First-principles data

a dielectric-dependent hybrid + SOC predicts that the KNb0.5Ta0.5O3/KNbO3 heterojunction (substrate: SrTiO3(001)) (remark: this method failed a lab check: barrier for electrons) has an electron barrier from the first layer into the second of -0.303 eV. HSE06 + SOC predicts that the In0.9375Al0.0625As0.875Sb0.125/In0.8125Al0.1875As0.4375Sb0.5625 heterojunction (substrate: GaSb(001)) has an electron barrier from the first layer into the second of 0.451 eV, a hole barrier from the first layer into the second of -0.312 eV, a calculated first layer's gap of 0.250 eV and a calculated second layer's gap of 0.389 eV. r2SCAN+rVV10 gives Ir(111) on HfO2(101) (tetragonal zirconia structure) (remark: this method failed a lab check: a work of adhesion's change between two substrates) a work of separation of 1.45 J/m², a work of adhesion (at most twice the metal's surface energy) of 1.45 J/m² and a contact angle of 120 degrees. r2SCAN gives CaCu6Ge2 (P4/mmm, tetragonal) a density of 7.10 g/cm³, an energy above competing phases of 48 meV/atom, a cohesive energy of 3.87 eV/atom and a states at Fermi level of 0.28 per eV per atom. r2SCAN+rVV10 gives orthorhombic SrSi6N8(100) with a δ-NbN(100) overlayer (remark: this method failed a lab check: work of separation) a work of separation of 1.96 J/m². a dielectric-dependent hybrid + SOC gives the PbSn0.5Zr0.5O3/Pb0.5Ba0.5SnO3 heterojunction (substrate: Pb0.5Ba0.5SnO3(001)) (remark: this method failed a lab check: barrier for electrons) an electron barrier from the first layer into the second of -1.23 eV. r2SCAN+rVV10 with HSE06 band edges predicts that monolayer GaTe on Sb(01-12) (remark: this method failed a lab check: a barrier's change between two contacts, against spectra) has an electron barrier of 0.726 eV and a hole barrier of 1.40 eV. r2SCAN+rVV10 predicts that hexagonal Ru(0001) with an orthorhombic Fe3C(010) overlayer has a work of separation of 5.08 J/m², a shortest distance across of 2.45 Å and a contact potential of -0.760 eV. r2SCAN+rVV10 gives stannite Ag2ZnSnS4(001) with an orthorhombic BaTiO3(100) overlayer a work of separation of 0.817 J/m² and a shortest distance across of 2.49 Å. r2SCAN+rVV10 predicts that Fm-3m Ag(111) on Fm-3m Cs2ZrCl6(111) (remark: this method failed a lab check: work of separation) has a work of separation of 0.339 J/m². r2SCAN+rVV10 gives tetragonal Mo3B2(100) with an orthorhombic Ag3Sn(001) overlayer a work of separation of 2.72 J/m², a shortest distance across of 2.27 Å and a contact potential of -0.120 eV. r2SCAN+rVV10 gives Cmcm NbB(010) on P31c Ge3N4(10-10) a shortest distance across of 2.04 Å and an interface dipole of -0.00688 eV. r2SCAN+rVV10 with HSE06 band edges predicts that the rutile IrO2(110)/spinel ZnRh2O4(100) interface (remark: this method failed a lab check: a barrier's change between two metals on one substrate) has an electron barrier of 1.72 eV and a hole barrier of 1.21 eV. r2SCAN+rVV10 with HSE06 band edges gives a cubic CdTe(110)/tetragonal HgI2(001) junction a valence offset (film less substrate) of 0.946 eV and a conduction offset (film less substrate) of 0.468 eV. r2SCAN+rVV10 gives F-43m CuI(110) on P63/mmc MoTe2(0001), fit 2 a work of separation of 0.200 J/m², a shortest distance across of 3.87 Å and an interface dipole of -0.173 eV. r2SCAN+rVV10 gives cubic ZnGa2O4(110) with a fcc Au(100) overlayer, fit 4 a shortest distance across of 2.34 Å and an interface dipole of -0.0678 eV. r2SCAN+rVV10 predicts that monoclinic Bi2In4S9(001) with a fcc Pt(110) overlayer (remark: this method failed a lab check: work of separation) has a work of separation of 2.09 J/m². r2SCAN+rVV10 with HSE06 band edges gives monolayer YOBr stacked on monolayer In2Se3-oct an electron barrier from the lower sheet into the upper of 3.24 eV. r2SCAN+rVV10 with HSE06 band edges predicts that the Sb(0001)/fluorite-structured ThO2(110) interface has an electron barrier of 4.78 eV. r2SCAN+rVV10 predicts that RbSO2F (P21/m, monoclinic) has a net magnetic moment of 0.00 μB/atom. r2SCAN+rVV10 gives Pnma Pt3Ge2(100) on Fm-3m CaF2(111) a shortest distance across of 2.37 Å and an interface dipole of 0.874 eV. r2SCAN+rVV10 gives tetragonal AcOCl(001) with a zinc-blende ZnTe(100) overlayer a work of separation of 0.504 J/m², a shortest distance across of 2.66 Å and an interface dipole of 0.405 eV. r2SCAN+rVV10 gives In2AlN3 (Cmc21, orthorhombic) a shear modulus of 75 GPa and a Young's modulus of 195 GPa. r2SCAN+rVV10 with HSE06 band edges gives monolayer MoS2 stacked on monolayer GaS (remark: this method failed a lab check: barrier for holes) a hole barrier from the lower sheet into the upper of -0.578 eV.